DFT results

DFT (r2SCAN) predicts that an added indium atom in amorphous SiO2 of low density (q = +1, cell-to-cell mean) (remark: the glass is a bond-switching model) has a Bader charge of In (at the start of migration) of 0.93 e, a net spin moment (at the start of migration) of 0 μB, a distance from In to its nearest atom (at the start of migration) of 2.74 Å and a strain energy of the glass (at the start of migration) of 0.27 eV.